DFT results

## low-density amorphous InGaZnO4 (5.53 g/cm³), O atom (bonded to 1 Ga and 3 Zn at 1.91 to 2.27 Å), melt-quench model no. 8, without defects
r2SCAN results
remark: such values missed their lab check; a learned potential made the glass; the sign means little, as η is near 1
quadrupole coupling C_Q of ¹⁷O: 2.81 MHz
field-gradient asymmetry η: 0.95